Calculated properties

1L-In2S3 (α-In2Se3 type), at +2% biaxial strain, uniform polarization reversal at fixed lattice, starting with the fourfold metal below and sixfold above, s is the path length over all atoms by r2SCAN+rVV10 (remark: not checked against measurements) → height of the middle anion above the metals' mean at s = 0.3 Å 0.38 Å, height of the middle anion above the metals' mean at s = 0.6 Å 0.36 Å, height of the middle anion above the metals' mean at s = 0.91 Å 0.32 Å, height of the middle anion above the metals' mean at s = 1.22 Å 0.27 Å, height of the middle anion above the metals' mean at s = 1.46 Å 0.23 Å, height of the middle anion above the metals' mean at s = 1.84 Å 0.14 Å